First-principles data

According to r²SCAN+rVV10, the Ruddlesden-Popper Ba₂ZrS₄(001)/cubic AlAs(100) interface has a work of separation of 0.793 J/m², a shortest distance across of 2.27 Å and an interface dipole of -2.36 eV.